An O atom (bonded to 1 In and 2 Ga; 2.73 Å from the defect) at an O vacancy holding two H (charge 0; as two H on metals; the missing O was bonded to 2 In and 2 Zn; nearest metals In at 2.0 Å, Zn at 2.2 Å, In at 2.3 Å, Zn at 2.5 Å and Zn at 3.5 Å) in amorphous InGaZnO4 of low density (5.53 g/cm³) was studied in HSE06 on r²SCAN geometries (remark: such values missed their lab check; a learned potential made the glass), where its C_Q (e²qQ/h) of ¹⁷O equals 5.71 MHz.